bare Si(100), with buckled dimers (p(2×2)), S atom (in F3S; bonded to 3 F, and to Si of the surface) of reacted SF6 (split into F3S (on Si) and 3 × F (on Si)), coverage 0.85 per nm² by r2SCAN on r2SCAN+rVV10 geometries (remark: other products may be lower; less sure, as electrons probably drifted into a level that the hole pulls down) → atoms-in-molecules (AIM) charge on S with the core vacancy present and its charge counted 1.02 e, change in adsorbate Bader electron population from the ground state to the core-hole state (overestimates electron transfer) 0.54
bare Ge(100), with buckled dimers (p(2×2)), etch step CH2F2(g) → CH2F (on 1 Ge) + F (on 1 Ge) (CH2F2 breaking its C-F bond), 1.28 nm² cell by transition-state theory on HSE06-D3(BJ)//r2SCAN+rVV10 (remark: not checked against measurements) → log10 of the reaction rate per free site in s⁻¹ from the gas phase at 1 Torr and 25 °C -9.2, log10 of the reaction rate per free site in s⁻¹ from the gas phase at 1 Torr and 250 °C -4.4, log10 of the reaction rate per free site in s⁻¹ from the gas phase at 1 Torr and 600 °C -1.5, log₁₀[k(25 °C)/s⁻¹] for reaction from the adsorbed complex -2.8, log₁₀[k(250 °C)/s⁻¹] for reaction from the adsorbed complex 3.6, log₁₀[k(600 °C)/s⁻¹] for reaction from the adsorbed complex 7.1
an N vacancy near the interface of Si3N4 on the polar faces of GaN, 1.8 Å into the amorphous Si3N4 from interface 2, the N face, (000-1), of GaN against Si3N4, total charge +2, reaction: H in the N vacancy → the vacancy + H on a nearby anion by r²SCAN (remark: one path at one site in one model; not checked against measurements) → ETS − EIS 3.05 eV, activation energy of the reverse reaction 1.20 eV, EFS − EIS 1.85 eV
clean ZrN(100) surface with an adsorbed Rh_3 cluster, lowest-energy flat-lying configuration by r2SCAN+rVV10 → shortest Rh-Rh distance in the cluster 2.77 Å, nearest-neighbour distance to surface N 1.99 Å, cluster net charge from Bader analysis -1.78 e, cluster-projected net spin moment, Hirshfeld scheme 0.9 μ_B, adhesion energy from a single-point free-cluster reference at the supported geometry (positive if bound) 11.68 eV
O vacancy holding two H in amorphous In-Ga-Zn oxide (In:Ga:Zn = 1:1:2), mean over sites, Fermi level at the conduction band minimum, against ½O₂ and ½H₂ by HSE06 (relaxed in HSE06) (remark: a learned potential made the glass; not checked against measurements) → E_f (q = +2) 2.88 eV, E_f (q = 0) 3.54 eV
rutile zinc fluoride (#136) by r2SCAN+rVV10//rev-vdW-DF2 (remark: not checked against measurements) → Gibbs free energy of formation at 200 °C from solid Zn and F₂ gas at 1 bar (harmonic approximation) -2.345 eV/atom, Gibbs free energy of formation at 300 °C from solid Zn and F₂ gas at 1 bar (harmonic approximation) -2.290 eV/atom, Gibbs free energy of formation at 400 °C from solid Zn and F₂ gas at 1 bar (harmonic approximation) -2.235 eV/atom
TiBr₄ in the solid state, molecular crystal, space group Pa-3, 8 formula units per primitive cell by rev-vdW-DF2 (remark: this method missed its lab check on differences between like compounds; this functional's sublimation energies depend on the pseudopotentials) → E_sub (no ZPE or thermal corrections) 63.9 kJ mol⁻¹, latent heat of sublimation at 298 K 59.0 kJ mol⁻¹, ΔE (crystal → unrelaxed gas-phase molecules) 63.9 kJ mol⁻¹, energy change on relaxing an isolated molecule from its crystal geometry 0.0 kJ mol⁻¹
otherwise clean GaAs(111)A-2×2, reaction H* → H(g) (desorption of a radical) at a surface Ga atom, next to an unterminated As atom, 1.66 nm² supercell by r2SCAN+rVV10 (remark: not checked against measurements) → desorption reaction energy 1.83 eV
a-Al₂O₃/a-In₃GaZn₂O₈ interface with a nearby oxygen vacancy, 2.1 Å into the amorphous Al2O3 from interface 2, total charge 0, reaction: the O vacancy + H2 → 2 H on its cations by r²SCAN (remark: one path at one site in one model; may include a change elsewhere in the stack; not checked against measurements) → final-state energy relative to the isolated neutral site and gas-phase H₂ -0.49 eV
aqueous half-reaction [Cu(C3H4N2)(H2O)4]²⁺ + e⁻ ⇌ [Cu(C3H4N2)(H2O)2]⁺ + 2 H2O, ligand, in any protonation state: imidazole by ωB97M-V/SMD//B3LYP-D4 with 12 explicit outer waters (remark: the method's mean absolute error on like measurements is 0.19 V; a structure keeps a stray imaginary mode) → standard half-cell reduction potential versus SHE 0.21 V
atomic nitrogen incorporated interstitially just below the (111)-oriented Rh surface, 1.8 nitrogen atoms per nm², in the most stable of the sites lying 2.15 to 4.3 Å under the surface by rev-vdW-DF2 → Δr_max (host atoms) 0.14 Å, elastic strain energy stored in the host lattice 0.64 eV
hydroxylated wurtzite ZnO(0001), with 5.6 bridging OH per nm², reaction OH* + aniline → NHPh* + H2O (surface group's replacement), 1.08 nm² cell by r2SCAN+rVV10 (remark: the polar slab has an unscreened field) → zero-point vibrational energy (ZPVE) correction to the TS energy, relative to the separated reactants -0.03 eV